DFT results

Crystal; Symmetry; Case; experiment; Functional; Calculated band gap E_g [eV]
AgAlS2; P3m1; +2% uniaxial strain along [1-100]; unstrained AgAlS2 (chalcopyrite, I-42d): band gap = 3.13 eV; PBE0@PBE; 3.53